Calculated properties

OFR2 gives intermetallic Ag3Al in C2/m a computed E_gap of 0.0 eV.